{"compound": "AgZnIn2", "space_group": "R-3m, no. 166", "method": "r2SCAN+rVV10+SOC", "remark": "doubtful", "mean Fermi velocity [10⁵ m/s]": 9.769}
{"compound": "Ti3Sn", "space_group": "Pm-3m", "system": "-1.2% biaxial strain in the (110) plane", "method": "r2SCAN meta-GGA", "remark": "doubtful", "mean Fermi velocity [10⁵ m/s]": 1.912}
{"compound": "B2 IrAl", "space_group": "Pm-3m, no. 221", "method": "DFT (PBEsol)", "remark": "doubtful", "mean Fermi velocity [10⁵ m/s]": 4.157}
{"compound": "Si", "space_group": "I4/mmm", "method": "PBEsol+SOC", "remark": "doubtful", "mean Fermi velocity [10⁵ m/s]": 17.34}
{"compound": "rock salt CoO", "system": "(110)-plane biaxial strain: -0.8%", "method": "DFT (PBEsol)", "remark": "not the ground state", "mean Fermi velocity [10⁵ m/s]": 1.343, "spin polarisation near the Fermi level [%]": -69.77, "largest spin moment on one atom [μB]": 2.383, "energy relative to the unstrained cell [meV/atom]": -0.634, "mean in-plane stress, positive in tension [GPa]": 0.906, "observed": "unstrained CoO (rock salt, Fm-3m): ordered moment 3.7 μB (for Co)"}
{"compound": "Ti3Mo", "space_group": "I4/mmm, no. 139", "method": "DFT-LDA", "mean Fermi velocity [10⁵ m/s]": 2.181}
{"compound": "UAl3", "space_group": "Pm-3m, no. 221", "system": "uniaxially strained by +2.25% along [001]", "method": "DFT (PBEsol)", "remark": "not the ground state; doubtful", "mean Fermi velocity [10⁵ m/s]": 1.869}
{"compound": "Ni3Ga", "space_group": "I4/mmm, no. 139", "method": "SOGGA11", "mean Fermi velocity [10⁵ m/s]": 1.580}
{"compound": "MgPd2Ag", "space_group": "Fm-3m, no. 225", "method": "r2SCAN+D3(BJ)", "remark": "doubtful", "mean Fermi velocity [10⁵ m/s]": 10.20}
{"compound": "IrPd3", "space_group": "Pm-3m, no. 221", "method": "r2SCAN+rVV10", "remark": "doubtful", "mean Fermi velocity [10⁵ m/s]": 3.472}
{"compound": "Heusler FeCo2Ge", "space_group": "Fm-3m", "system": "-1% biaxial strain in the (110) plane", "method": "DFT (PBEsol)", "mean Fermi velocity [10⁵ m/s]": 2.157, "spin polarisation near the Fermi level [%]": -67.14, "largest spin moment on one atom [μB]": 2.778, "energy relative to the unstrained cell [meV/atom]": 2.908, "mean in-plane stress, positive in tension [GPa]": -3.885}
{"compound": "CsCl-type ScAs", "method": "HSE06 hybrid DFT", "remark": "doubtful", "mean Fermi velocity [10⁵ m/s]": 3.644}
{"compound": "LaBi", "space_group": "P4/mmm", "method": "HSE06 hybrid DFT", "remark": "doubtful", "mean Fermi velocity [10⁵ m/s]": 2.430}
{"compound": "ZnTaNi2", "space_group": "P4/mmm, no. 123", "method": "DFT (PBEsol)", "remark": "doubtful", "mean Fermi velocity [10⁵ m/s]": 4.118}
{"compound": "InAlNSb", "space_group": "P3m1", "method": "r2SCAN meta-GGA", "remark": "doubtful", "mean Fermi velocity [10⁵ m/s]": 4.502}
{"compound": "AgInTe2", "space_group": "P3m1", "method": "DFT (PBEsol)", "mean Fermi velocity [10⁵ m/s]": 2.867}